Relaxed structures from a DFT study of these cases:
- a 2-atom Re cluster on bare C54-TiSi2(001)
- a single Re adatom on bare C54-TiSi2(001)
- a 3-atom Re cluster on bare C54-TiSi2(001)
- a 4-atom Re cluster on bare C54-TiSi2(001)
- a 5-atom Re cluster on bare C54-TiSi2(001)
- a 6-atom Re cluster on bare C54-TiSi2(001)

They can include metastable forms and reference structures, such as a clean host or a free molecule. Learned potentials proposed many of the starting structures, and made any amorphous part.

A slab (ReSi64Ti32), relaxed in r2SCAN+rVV10 with the first 48 atoms held:
97
Lattice="12.5473 0 0 -1.763 12.492 0 0 0 25" pbc="T T F"
Si 4.962 0.254 2
Ti 2.242 0.781 2
Si 12.07 1.307 2
Si 9.447 1.816 2
Ti 6.727 2.342 2
Si 4.008 2.869 2
Si 1.384 3.377 2
Ti 11.212 3.904 2
Si 8.493 4.43 2
Si 5.869 4.938 2
Ti 3.15 5.465 2
Si 0.43 5.992 2
Si 10.354 6.5 2
Ti 7.634 7.027 2
Si 4.915 7.553 2
Si 2.292 8.062 2
Ti -0.428 8.588 2
Si 9.4 9.115 2
Si 6.776 9.623 2
Ti 4.057 10.15 2
Si 1.338 10.676 2
Si -1.286 11.184 2
Ti 8.542 11.711 2
Si 5.822 12.238 2
Ti 0 0 4.127
Si 9.828 0.527 4.127
Si 7.204 1.035 4.127
Ti 4.485 1.562 4.127
Si 1.765 2.088 4.127
Si 11.689 2.596 4.127
Ti 8.97 3.123 4.127
Si 6.25 3.65 4.127
Si 3.627 4.158 4.127
Ti 0.907 4.684 4.127
Si 10.735 5.211 4.127
Si 8.111 5.719 4.127
Ti 5.392 6.246 4.127
Si 2.673 6.773 4.127
Si 0.049 7.281 4.127
Ti 9.877 7.807 4.127
Si 7.158 8.334 4.127
Si 4.534 8.842 4.127
Ti 1.814 9.369 4.127
Si -0.905 9.896 4.127
Si 9.019 10.404 4.127
Ti 6.299 10.93 4.127
Si 3.58 11.457 4.127
Si 0.956 11.965 4.127
Ti 11.657 6.25 6.238
Ti 8.097 9.365 6.238
Si 3.546 0.571 6.292
Si 0.909 1.047 6.256
Ti 10.758 1.561 6.336
Si 8.061 2.076 6.256
Si 5.424 2.552 6.292
Ti 2.686 3.129 6.263
Si -0.04 3.713 6.284
Si 9.884 4.203 6.251
Ti 7.205 4.684 6.327
Si 4.51 5.139 6.295
Si 1.855 5.675 6.278
Si 8.929 6.821 6.282
Si 6.292 7.301 6.261
Si 0.914 8.314 6.261
Si 10.825 8.794 6.282
Si 5.351 9.94 6.278
Si 2.696 10.476 6.295
Ti 0.001 10.93 6.327
Si 9.87 11.411 6.251
Si 7.247 11.902 6.283
Ti 4.521 12.486 6.263
Ti 3.603 7.808 6.388
Ti 8.694 0.776 8.367
Ti 0.276 2.346 8.367
Si 10.246 3.124 8.388
Si 7.775 3.214 8.384
Si 2.101 4.391 8.415
Ti 9.364 5.537 8.381
Si 4.142 6.219 8.427
Si 6.68 6.198 8.387
Ti 1.456 7.009 8.38
Ti 5.75 8.605 8.38
Si 0.526 9.417 8.388
Si 3.064 9.396 8.427
Ti 10.39 10.078 8.381
Si 5.106 11.224 8.415
Si -0.569 12.401 8.384
Si 9.507 12.49 8.388
Si 6.114 1.232 8.464
Si 2.856 1.891 8.463
Ti 4.881 3.665 8.487
Si -0.445 5.083 8.466
Si 11.278 7.424 8.464
Si 8.475 8.191 8.465
Si 7.651 10.532 8.466
Ti 2.326 11.949 8.487
Re 4.485 1.562 10.012

A slab (ReSi64Ti32), relaxed in r2SCAN+rVV10 with the first 48 atoms held:
97
Lattice="12.5473 0 0 -1.763 12.492 0 0 0 25" pbc="T T F"
Si 4.962 0.254 2
Ti 2.242 0.781 2
Si 12.07 1.307 2
Si 9.447 1.816 2
Ti 6.727 2.342 2
Si 4.008 2.869 2
Si 1.384 3.377 2
Ti 11.212 3.904 2
Si 8.493 4.43 2
Si 5.869 4.938 2
Ti 3.15 5.465 2
Si 0.43 5.992 2
Si 10.354 6.5 2
Ti 7.634 7.027 2
Si 4.915 7.553 2
Si 2.292 8.062 2
Ti -0.428 8.588 2
Si 9.4 9.115 2
Si 6.776 9.623 2
Ti 4.057 10.15 2
Si 1.338 10.676 2
Si -1.286 11.184 2
Ti 8.542 11.711 2
Si 5.822 12.238 2
Ti 0 0 4.127
Si 9.828 0.527 4.127
Si 7.204 1.035 4.127
Ti 4.485 1.562 4.127
Si 1.765 2.088 4.127
Si 11.689 2.596 4.127
Ti 8.97 3.123 4.127
Si 6.25 3.65 4.127
Si 3.627 4.158 4.127
Ti 0.907 4.684 4.127
Si 10.735 5.211 4.127
Si 8.111 5.719 4.127
Ti 5.392 6.246 4.127
Si 2.673 6.773 4.127
Si 0.049 7.281 4.127
Ti 9.877 7.807 4.127
Si 7.158 8.334 4.127
Si 4.534 8.842 4.127
Ti 1.814 9.369 4.127
Si -0.905 9.896 4.127
Si 9.019 10.404 4.127
Ti 6.299 10.93 4.127
Si 3.58 11.457 4.127
Si 0.956 11.965 4.127
Ti 10.73 1.6 6.234
Si 8.02 2.135 6.232
Ti 7.175 4.676 6.24
Si 1.89 5.705 6.248
Ti -0.868 6.224 6.239
Si 8.968 6.743 6.246
Ti 4.561 12.451 6.22
Si 3.485 0.522 6.269
Si 0.893 1.091 6.256
Si 5.416 2.515 6.29
Ti 2.716 3.105 6.306
Si -0.024 3.642 6.251
Si 9.929 4.122 6.271
Si 4.484 5.194 6.308
Si 6.373 7.232 6.315
Si 0.921 8.301 6.276
Si 10.813 8.797 6.31
Si 5.463 9.839 6.257
Si 2.665 10.465 6.306
Ti -0.02 10.913 6.312
Si 7.283 12.014 6.258
Ti 3.652 7.817 6.356
Ti 8.11 9.404 6.429
Si 9.795 11.541 6.382
Re 4.227 10.743 8.186
Ti 8.221 0.904 8.337
Si -0.388 4.883 8.319
Si 6.713 10.93 8.328
Si 3.194 1.657 8.377
Ti 0.418 2.4 8.425
Si 10.189 2.812 8.432
Ti 5.024 3.755 8.357
Si 2.22 4.528 8.36
Ti 9.546 5.435 8.39
Ti 1.349 6.935 8.407
Si 11.245 7.518 8.415
Si 8.639 7.771 8.426
Si 0.424 9.301 8.443
Ti 10.47 10.161 8.429
Si -0.765 12.424 8.359
Si 10.979 0.488 8.55
Si 7.75 3.591 8.53
Si 6.841 5.87 8.476
Si 4.147 6.385 8.474
Ti 5.906 8.492 8.494
Ti 1.714 11.534 8.512
Si 5.508 0.764 8.587
Si 3.067 8.738 8.903
Si 8.174 9.662 9.583

A slab (ReSi64Ti32), relaxed in RPBE with the first 48 atoms held:
97
Lattice="12.5473 0 0 -1.763 12.492 0 0 0 25" pbc="T T F"
Si 4.962 0.254 2
Ti 2.242 0.781 2
Si 12.07 1.307 2
Si 9.447 1.816 2
Ti 6.727 2.342 2
Si 4.008 2.869 2
Si 1.384 3.377 2
Ti 11.212 3.904 2
Si 8.493 4.43 2
Si 5.869 4.938 2
Ti 3.15 5.465 2
Si 0.43 5.992 2
Si 10.354 6.5 2
Ti 7.634 7.027 2
Si 4.915 7.553 2
Si 2.292 8.062 2
Ti -0.428 8.588 2
Si 9.4 9.115 2
Si 6.776 9.623 2
Ti 4.057 10.15 2
Si 1.338 10.676 2
Si -1.286 11.184 2
Ti 8.542 11.711 2
Si 5.822 12.238 2
Ti 0 0 4.127
Si 9.828 0.527 4.127
Si 7.204 1.035 4.127
Ti 4.485 1.562 4.127
Si 1.765 2.088 4.127
Si 11.689 2.596 4.127
Ti 8.97 3.123 4.127
Si 6.25 3.65 4.127
Si 3.627 4.158 4.127
Ti 0.907 4.684 4.127
Si 10.735 5.211 4.127
Si 8.111 5.719 4.127
Ti 5.392 6.246 4.127
Si 2.673 6.773 4.127
Si 0.049 7.281 4.127
Ti 9.877 7.807 4.127
Si 7.158 8.334 4.127
Si 4.534 8.842 4.127
Ti 1.814 9.369 4.127
Si -0.905 9.896 4.127
Si 9.019 10.404 4.127
Ti 6.299 10.93 4.127
Si 3.58 11.457 4.127
Si 0.956 11.965 4.127
Si 3.554 0.564 6.335
Si 0.918 1.039 6.298
Si 8.052 2.084 6.298
Si 5.416 2.559 6.335
Ti 2.684 3.129 6.304
Si -0.043 3.708 6.323
Si 9.892 4.195 6.292
Ti 7.2 4.683 6.34
Si 4.496 5.159 6.335
Si 1.848 5.69 6.321
Ti 11.659 6.254 6.281
Si 8.924 6.812 6.318
Si 6.308 7.286 6.307
Si 0.899 8.329 6.307
Si 10.83 8.803 6.318
Ti 8.095 9.361 6.28
Si 5.359 9.924 6.321
Si 2.71 10.456 6.334
Ti 0.006 10.933 6.34
Si 9.862 11.42 6.292
Si 7.249 11.907 6.323
Ti 4.523 12.486 6.304
Ti 10.758 1.561 6.355
Ti 3.603 7.807 6.388
Si 11.265 0.041 8.453
Ti 8.673 0.776 8.451
Si 6.089 1.258 8.52
Si 2.879 1.864 8.52
Ti 0.296 2.346 8.45
Si 10.25 3.081 8.453
Si 7.749 3.254 8.458
Si 2.114 4.405 8.486
Si -0.461 5.071 8.534
Ti 9.352 5.521 8.467
Si 6.634 6.108 8.452
Si 4.09 6.272 8.49
Ti 1.426 7.025 8.471
Si 11.23 7.458 8.514
Si 8.523 8.158 8.515
Ti 5.78 8.59 8.471
Si 3.117 9.344 8.49
Si 0.575 9.509 8.452
Ti 10.404 10.095 8.466
Si 7.668 10.545 8.534
Si 5.094 11.21 8.486
Si -0.543 12.361 8.458
Ti 4.879 3.693 8.57
Ti 2.327 11.922 8.57
Re 4.484 1.561 10.126

A slab (ReSi64Ti32), relaxed in PBEsol with the first 48 atoms held:
97
Lattice="12.5473 0 0 -1.763 12.492 0 0 0 25" pbc="T T F"
Si 4.962 0.254 2
Ti 2.242 0.781 2
Si 12.07 1.307 2
Si 9.447 1.816 2
Ti 6.727 2.342 2
Si 4.008 2.869 2
Si 1.384 3.377 2
Ti 11.212 3.904 2
Si 8.493 4.43 2
Si 5.869 4.938 2
Ti 3.15 5.465 2
Si 0.43 5.992 2
Si 10.354 6.5 2
Ti 7.634 7.027 2
Si 4.915 7.553 2
Si 2.292 8.062 2
Ti -0.428 8.588 2
Si 9.4 9.115 2
Si 6.776 9.623 2
Ti 4.057 10.15 2
Si 1.338 10.676 2
Si -1.286 11.184 2
Ti 8.542 11.711 2
Si 5.822 12.238 2
Ti 0 0 4.127
Si 9.828 0.527 4.127
Si 7.204 1.035 4.127
Ti 4.485 1.562 4.127
Si 1.765 2.088 4.127
Si 11.689 2.596 4.127
Ti 8.97 3.123 4.127
Si 6.25 3.65 4.127
Si 3.627 4.158 4.127
Ti 0.907 4.684 4.127
Si 10.735 5.211 4.127
Si 8.111 5.719 4.127
Ti 5.392 6.246 4.127
Si 2.673 6.773 4.127
Si 0.049 7.281 4.127
Ti 9.877 7.807 4.127
Si 7.158 8.334 4.127
Si 4.534 8.842 4.127
Ti 1.814 9.369 4.127
Si -0.905 9.896 4.127
Si 9.019 10.404 4.127
Ti 6.299 10.93 4.127
Si 3.58 11.457 4.127
Si 0.956 11.965 4.127
Si 9.88 4.198 6.246
Ti 11.659 6.253 6.242
Ti 8.095 9.362 6.242
Si 9.873 11.417 6.246
Si 3.56 0.564 6.285
Si 0.902 1.046 6.252
Ti 10.758 1.562 6.319
Si 8.067 2.077 6.252
Si 5.41 2.559 6.285
Ti 2.68 3.134 6.258
Si -0.033 3.703 6.28
Ti 7.205 4.682 6.314
Si 4.515 5.145 6.29
Si 1.841 5.691 6.276
Si 8.935 6.809 6.275
Si 6.292 7.294 6.259
Si 0.915 8.321 6.259
Si 10.819 8.806 6.275
Si 5.365 9.924 6.277
Si 2.691 10.47 6.29
Ti 0.001 10.933 6.313
Si 7.24 11.912 6.279
Ti 4.526 12.481 6.258
Ti 3.603 7.808 6.357
Si 11.251 0.043 8.365
Ti 8.661 0.777 8.366
Si 6.09 1.265 8.41
Si 2.88 1.858 8.41
Ti 0.308 2.346 8.366
Si 10.266 3.08 8.365
Si 7.764 3.242 8.377
Si 2.128 4.415 8.406
Si -0.443 5.053 8.438
Ti 9.368 5.512 8.377
Si 6.655 6.139 8.371
Si 4.094 6.262 8.403
Ti 1.421 7.021 8.382
Si 11.218 7.473 8.425
Si 8.535 8.142 8.425
Ti 5.785 8.594 8.382
Si 3.112 9.353 8.402
Si 0.551 9.476 8.371
Ti 10.386 10.103 8.377
Si 7.649 10.562 8.438
Si 5.078 11.2 8.406
Si -0.557 12.373 8.377
Ti 4.862 3.676 8.484
Ti 2.345 11.939 8.483
Re 4.485 1.562 9.988

A slab (Re2Si64Ti32), relaxed in r2SCAN+rVV10 with the first 48 atoms held:
98
Lattice="12.5473 0 0 -1.763 12.492 0 0 0 25" pbc="T T F"
Si 4.962 0.254 2
Ti 2.242 0.781 2
Si 12.07 1.307 2
Si 9.447 1.816 2
Ti 6.727 2.342 2
Si 4.008 2.869 2
Si 1.384 3.377 2
Ti 11.212 3.904 2
Si 8.493 4.43 2
Si 5.869 4.938 2
Ti 3.15 5.465 2
Si 0.43 5.992 2
Si 10.354 6.5 2
Ti 7.634 7.027 2
Si 4.915 7.553 2
Si 2.292 8.062 2
Ti -0.428 8.588 2
Si 9.4 9.115 2
Si 6.776 9.623 2
Ti 4.057 10.15 2
Si 1.338 10.676 2
Si -1.286 11.184 2
Ti 8.542 11.711 2
Si 5.822 12.238 2
Ti 0 0 4.127
Si 9.828 0.527 4.127
Si 7.204 1.035 4.127
Ti 4.485 1.562 4.127
Si 1.765 2.088 4.127
Si 11.689 2.596 4.127
Ti 8.97 3.123 4.127
Si 6.25 3.65 4.127
Si 3.627 4.158 4.127
Ti 0.907 4.684 4.127
Si 10.735 5.211 4.127
Si 8.111 5.719 4.127
Ti 5.392 6.246 4.127
Si 2.673 6.773 4.127
Si 0.049 7.281 4.127
Ti 9.877 7.807 4.127
Si 7.158 8.334 4.127
Si 4.534 8.842 4.127
Ti 1.814 9.369 4.127
Si -0.905 9.896 4.127
Si 9.019 10.404 4.127
Ti 6.299 10.93 4.127
Si 3.58 11.457 4.127
Si 0.956 11.965 4.127
Ti 6.252 0.05 6.231
Ti 2.696 3.11 6.243
Ti -0.873 6.229 6.238
Si 3.547 0.553 6.319
Si 0.937 1.056 6.26
Ti 10.777 1.552 6.339
Si 8.078 2.053 6.282
Si 5.405 2.591 6.274
Si -0.038 3.683 6.292
Si 9.88 4.176 6.255
Si 4.459 5.229 6.276
Si 1.861 5.671 6.29
Si 8.925 6.81 6.275
Si 6.3 7.346 6.287
Ti 3.6 7.785 6.263
Si 0.897 8.279 6.277
Si 10.829 8.776 6.285
Ti 8.113 9.36 6.272
Si 5.387 9.886 6.256
Si 2.735 10.369 6.29
Si 9.894 11.437 6.276
Si 7.255 11.919 6.281
Ti 7.17 4.703 6.373
Ti 0.042 10.905 6.356
Si 4.948 11.308 8.227
Si 11.33 0.067 8.423
Ti 8.544 0.655 8.448
Si 5.748 1.383 8.391
Ti 0.41 2.39 8.396
Si 7.704 3.147 8.415
Si 10.251 3.06 8.375
Ti 5.02 3.943 8.382
Si 2.292 4.304 8.434
Ti 9.318 5.473 8.379
Si 6.627 6.278 8.417
Si 4.083 6.422 8.395
Ti 1.342 6.894 8.434
Si 11.227 7.421 8.449
Si 8.687 8.06 8.414
Si 3.064 8.886 8.448
Si 0.557 9.383 8.435
Ti 10.486 10.116 8.396
Si -0.465 12.457 8.391
Si 3.183 1.928 8.473
Si -0.531 5.015 8.451
Ti 5.794 8.796 8.484
Si 7.898 10.483 8.515
Ti 2.333 11.666 8.465
Re 3.894 10.329 10.035
Re 6.316 11.117 10.074

A slab (Re2Si64Ti32), relaxed in r2SCAN+rVV10 with the first 48 atoms held:
98
Lattice="12.5473 0 0 -1.763 12.492 0 0 0 25" pbc="T T F"
Si 4.962 0.254 2
Ti 2.242 0.781 2
Si 12.07 1.307 2
Si 9.447 1.816 2
Ti 6.727 2.342 2
Si 4.008 2.869 2
Si 1.384 3.377 2
Ti 11.212 3.904 2
Si 8.493 4.43 2
Si 5.869 4.938 2
Ti 3.15 5.465 2
Si 0.43 5.992 2
Si 10.354 6.5 2
Ti 7.634 7.027 2
Si 4.915 7.553 2
Si 2.292 8.062 2
Ti -0.428 8.588 2
Si 9.4 9.115 2
Si 6.776 9.623 2
Ti 4.057 10.15 2
Si 1.338 10.676 2
Si -1.286 11.184 2
Ti 8.542 11.711 2
Si 5.822 12.238 2
Ti 0 0 4.127
Si 9.828 0.527 4.127
Si 7.204 1.035 4.127
Ti 4.485 1.562 4.127
Si 1.765 2.088 4.127
Si 11.689 2.596 4.127
Ti 8.97 3.123 4.127
Si 6.25 3.65 4.127
Si 3.627 4.158 4.127
Ti 0.907 4.684 4.127
Si 10.735 5.211 4.127
Si 8.111 5.719 4.127
Ti 5.392 6.246 4.127
Si 2.673 6.773 4.127
Si 0.049 7.281 4.127
Ti 9.877 7.807 4.127
Si 7.158 8.334 4.127
Si 4.534 8.842 4.127
Ti 1.814 9.369 4.127
Si -0.905 9.896 4.127
Si 9.019 10.404 4.127
Ti 6.299 10.93 4.127
Si 3.58 11.457 4.127
Si 0.956 11.965 4.127
Ti 6.242 -0.001 6.208
Si 0.972 0.964 6.196
Si 8.035 2.067 6.223
Si 0.1 3.557 6.189
Si 10.786 8.81 6.248
Si 7.107 11.961 6.214
Si 3.542 0.577 6.251
Ti 10.756 1.583 6.339
Si 5.405 2.568 6.28
Ti 2.712 3.164 6.302
Si 9.896 4.148 6.288
Ti 7.186 4.667 6.312
Si 4.442 5.21 6.294
Si 1.916 5.754 6.265
Si 8.994 6.731 6.272
Si 6.324 7.288 6.278
Ti 3.594 7.842 6.327
Si 0.874 8.376 6.3
Si 5.345 9.953 6.321
Si 2.731 10.457 6.254
Ti 0.018 10.935 6.257
Ti -0.799 6.173 6.414
Ti 8.093 9.368 6.385
Si 9.882 11.6 6.424
Re 11.41 3.717 8.234
Ti 0.923 2.181 8.339
Si 1.214 4.697 8.304
Si 8.014 11.241 8.29
Ti 2.093 11.797 8.346
Ti 8.26 0.668 8.371
Si 5.773 1.219 8.392
Si 3.493 1.873 8.41
Si 7.549 3.123 8.357
Ti 5.073 3.921 8.399
Ti 9.298 5.29 8.428
Si 6.593 6.119 8.366
Si 4.078 6.309 8.428
Si 11.313 7.802 8.397
Ti 5.687 8.575 8.392
Si 3.095 9.426 8.399
Si 0.471 9.685 8.43
Ti 10.218 10.068 8.411
Ti 1.512 7.187 8.453
Si 8.731 7.771 8.458
Si 4.797 11.241 8.452
Si -0.778 12.061 8.49
Re 11.242 0.715 8.55
Si 9.704 2.507 9.289
Si -0.63 5.816 9.343
Si 7.796 9.431 9.679

A slab (Re2Si64Ti32), relaxed in RPBE with the first 48 atoms held:
98
Lattice="12.5473 0 0 -1.763 12.492 0 0 0 25" pbc="T T F"
Si 4.962 0.254 2
Ti 2.242 0.781 2
Si 12.07 1.307 2
Si 9.447 1.816 2
Ti 6.727 2.342 2
Si 4.008 2.869 2
Si 1.384 3.377 2
Ti 11.212 3.904 2
Si 8.493 4.43 2
Si 5.869 4.938 2
Ti 3.15 5.465 2
Si 0.43 5.992 2
Si 10.354 6.5 2
Ti 7.634 7.027 2
Si 4.915 7.553 2
Si 2.292 8.062 2
Ti -0.428 8.588 2
Si 9.4 9.115 2
Si 6.776 9.623 2
Ti 4.057 10.15 2
Si 1.338 10.676 2
Si -1.286 11.184 2
Ti 8.542 11.711 2
Si 5.822 12.238 2
Ti 0 0 4.127
Si 9.828 0.527 4.127
Si 7.204 1.035 4.127
Ti 4.485 1.562 4.127
Si 1.765 2.088 4.127
Si 11.689 2.596 4.127
Ti 8.97 3.123 4.127
Si 6.25 3.65 4.127
Si 3.627 4.158 4.127
Ti 0.907 4.684 4.127
Si 10.735 5.211 4.127
Si 8.111 5.719 4.127
Ti 5.392 6.246 4.127
Si 2.673 6.773 4.127
Si 0.049 7.281 4.127
Ti 9.877 7.807 4.127
Si 7.158 8.334 4.127
Si 4.534 8.842 4.127
Ti 1.814 9.369 4.127
Si -0.905 9.896 4.127
Si 9.019 10.404 4.127
Ti 6.299 10.93 4.127
Si 3.58 11.457 4.127
Si 0.956 11.965 4.127
Ti 6.255 0.044 6.268
Si 0.942 1.046 6.301
Si 8.066 2.063 6.323
Si 5.409 2.592 6.313
Ti 2.698 3.111 6.284
Si -0.036 3.672 6.327
Si 9.891 4.164 6.3
Si 4.46 5.23 6.317
Si 1.858 5.676 6.326
Ti -0.874 6.228 6.279
Si 8.929 6.804 6.318
Si 6.309 7.329 6.328
Ti 3.601 7.788 6.296
Si 0.887 8.294 6.321
Si 10.829 8.787 6.32
Ti 8.109 9.364 6.309
Si 5.389 9.885 6.302
Si 2.738 10.376 6.327
Si 9.883 11.447 6.318
Si 7.251 11.928 6.325
Si 3.546 0.549 6.351
Ti 10.774 1.552 6.352
Ti 7.174 4.7 6.381
Ti 0.04 10.908 6.37
Si 4.944 11.309 8.306
Si 10.251 3.007 8.448
Si 11.311 0.11 8.496
Ti 8.541 0.673 8.536
Si 5.762 1.376 8.459
Si 3.168 1.908 8.538
Ti 0.409 2.372 8.482
Si 7.694 3.197 8.479
Ti 5.005 3.938 8.469
Si 2.263 4.322 8.495
Si -0.492 4.977 8.498
Ti 9.342 5.468 8.466
Si 6.648 6.227 8.483
Si 4.088 6.442 8.469
Ti 1.342 6.908 8.509
Si 11.227 7.453 8.501
Si 8.652 8.059 8.486
Si 3.07 8.886 8.509
Si 0.554 9.435 8.514
Ti 10.472 10.12 8.475
Ti 2.315 11.671 8.543
Si -0.46 12.412 8.453
Ti 5.803 8.776 8.563
Si 7.883 10.511 8.573
Re 3.881 10.325 10.144
Re 6.313 11.12 10.191

A slab (Re2Si64Ti32), relaxed in PBEsol with the first 48 atoms held:
98
Lattice="12.5473 0 0 -1.763 12.492 0 0 0 25" pbc="T T F"
Si 4.962 0.254 2
Ti 2.242 0.781 2
Si 12.07 1.307 2
Si 9.447 1.816 2
Ti 6.727 2.342 2
Si 4.008 2.869 2
Si 1.384 3.377 2
Ti 11.212 3.904 2
Si 8.493 4.43 2
Si 5.869 4.938 2
Ti 3.15 5.465 2
Si 0.43 5.992 2
Si 10.354 6.5 2
Ti 7.634 7.027 2
Si 4.915 7.553 2
Si 2.292 8.062 2
Ti -0.428 8.588 2
Si 9.4 9.115 2
Si 6.776 9.623 2
Ti 4.057 10.15 2
Si 1.338 10.676 2
Si -1.286 11.184 2
Ti 8.542 11.711 2
Si 5.822 12.238 2
Ti 0 0 4.127
Si 9.828 0.527 4.127
Si 7.204 1.035 4.127
Ti 4.485 1.562 4.127
Si 1.765 2.088 4.127
Si 11.689 2.596 4.127
Ti 8.97 3.123 4.127
Si 6.25 3.65 4.127
Si 3.627 4.158 4.127
Ti 0.907 4.684 4.127
Si 10.735 5.211 4.127
Si 8.111 5.719 4.127
Ti 5.392 6.246 4.127
Si 2.673 6.773 4.127
Si 0.049 7.281 4.127
Ti 9.877 7.807 4.127
Si 7.158 8.334 4.127
Si 4.534 8.842 4.127
Ti 1.814 9.369 4.127
Si -0.905 9.896 4.127
Si 9.019 10.404 4.127
Ti 6.299 10.93 4.127
Si 3.58 11.457 4.127
Si 0.956 11.965 4.127
Ti 6.252 0.052 6.222
Ti -0.876 6.23 6.246
Si 5.401 9.875 6.249
Si 3.555 0.536 6.306
Si 0.929 1.05 6.253
Ti 10.777 1.552 6.322
Si 8.085 2.051 6.278
Si 5.398 2.592 6.271
Ti 2.699 3.109 6.253
Si -0.026 3.668 6.278
Si 9.876 4.17 6.254
Si 4.473 5.226 6.27
Si 1.847 5.687 6.277
Si 8.937 6.799 6.273
Si 6.293 7.338 6.288
Ti 3.599 7.784 6.26
Si 0.898 8.293 6.272
Si 10.817 8.794 6.276
Ti 8.111 9.358 6.266
Si 2.729 10.373 6.282
Ti 0.037 10.909 6.335
Si 9.896 11.441 6.272
Si 7.244 11.925 6.282
Ti 7.172 4.701 6.352
Si 4.949 11.3 8.198
Si 11.305 0.103 8.409
Si 5.769 1.373 8.39
Si 3.196 1.862 8.436
Ti 0.423 2.367 8.388
Si 10.254 3.018 8.367
Si 7.688 3.188 8.393
Ti 4.989 3.931 8.377
Si 2.233 4.367 8.389
Si -0.464 4.957 8.407
Ti 9.363 5.473 8.378
Si 6.655 6.235 8.402
Si 4.087 6.426 8.385
Ti 1.334 6.928 8.417
Si 11.222 7.486 8.41
Si 8.656 8.052 8.407
Si 3.071 8.898 8.426
Si 0.547 9.437 8.422
Ti 10.458 10.126 8.39
Si -0.453 12.419 8.371
Ti 8.524 0.661 8.45
Ti 5.797 8.79 8.484
Si 7.874 10.515 8.471
Ti 2.344 11.66 8.452
Re 3.904 10.338 10.023
Re 6.307 11.118 10.061

A slab (Re3Si64Ti32, net moment 0.1 μB), relaxed in r2SCAN+rVV10 with the first 48 atoms held:
99
Lattice="12.5473 0 0 -1.763 12.492 0 0 0 25" pbc="T T F"
Si 4.962 0.254 2
Ti 2.242 0.781 2
Si 12.07 1.307 2
Si 9.447 1.816 2
Ti 6.727 2.342 2
Si 4.008 2.869 2
Si 1.384 3.377 2
Ti 11.212 3.904 2
Si 8.493 4.43 2
Si 5.869 4.938 2
Ti 3.15 5.465 2
Si 0.43 5.992 2
Si 10.354 6.5 2
Ti 7.634 7.027 2
Si 4.915 7.553 2
Si 2.292 8.062 2
Ti -0.428 8.588 2
Si 9.4 9.115 2
Si 6.776 9.623 2
Ti 4.057 10.15 2
Si 1.338 10.676 2
Si -1.286 11.184 2
Ti 8.542 11.711 2
Si 5.822 12.238 2
Ti 0 0 4.127
Si 9.828 0.527 4.127
Si 7.204 1.035 4.127
Ti 4.485 1.562 4.127
Si 1.765 2.088 4.127
Si 11.689 2.596 4.127
Ti 8.97 3.123 4.127
Si 6.25 3.65 4.127
Si 3.627 4.158 4.127
Ti 0.907 4.684 4.127
Si 10.735 5.211 4.127
Si 8.111 5.719 4.127
Ti 5.392 6.246 4.127
Si 2.673 6.773 4.127
Si 0.049 7.281 4.127
Ti 9.877 7.807 4.127
Si 7.158 8.334 4.127
Si 4.534 8.842 4.127
Ti 1.814 9.369 4.127
Si -0.905 9.896 4.127
Si 9.019 10.404 4.127
Ti 6.299 10.93 4.127
Si 3.58 11.457 4.127
Si 0.956 11.965 4.127
Ti 6.256 0.036 6.241
Si -0.007 3.634 6.249
Si 1.821 5.735 6.248
Ti 8.106 9.334 6.242
Si 3.564 0.503 6.272
Si 0.956 1.021 6.272
Ti 10.771 1.565 6.267
Si 8.066 2.039 6.284
Si 5.417 2.582 6.273
Ti 2.713 3.116 6.318
Si 9.902 4.113 6.287
Si 4.459 5.256 6.286
Ti 11.648 6.253 6.317
Si 8.943 6.788 6.273
Si 6.296 7.331 6.285
Ti 3.591 7.804 6.266
Si 0.858 8.348 6.273
Si 10.799 8.865 6.272
Si 5.367 9.898 6.281
Si 2.733 10.366 6.288
Ti 0.026 10.93 6.318
Si 9.865 11.495 6.287
Si 7.233 11.962 6.282
Ti 7.18 4.685 6.363
Si 2.214 4.584 8.347
Si -0.401 4.785 8.348
Si 7.678 10.488 8.307
Si 4.92 11.37 8.302
Si 5.77 1.406 8.398
Si 3.25 1.661 8.396
Ti 0.552 2.383 8.4
Si 10.327 2.907 8.432
Si 7.745 3.159 8.401
Ti 4.949 3.928 8.358
Ti 9.412 5.441 8.358
Si 6.612 6.211 8.402
Si 4.032 6.463 8.432
Ti 1.262 6.985 8.401
Si 11.111 7.705 8.396
Si 8.592 7.963 8.4
Si 0.532 9.507 8.42
Ti 10.262 10.214 8.45
Si -0.481 12.353 8.42
Si 11.31 0.495 8.487
Ti 8.595 0.644 8.494
Ti 5.761 8.725 8.494
Si 3.051 8.874 8.485
Ti 2.338 11.645 8.451
Re 3.851 10.347 10.098
Re 6.304 10.945 10.142
Re 8.764 11.505 10.1
